First-principles data

According to r2SCAN meta-GGA, the Cl–Mg complex (Cl<sub>O</sub>–Mg<sub>Zr</sub>) in m-ZrO<sub>2</sub> (charge +3, at a 3-fold site of O, C1 symmetry) has an average Cl–O bond length over 2 bonds to the defect Cl of 1.637 angstrom and a total magnetic moment (spin contribution) of 0 μ_B.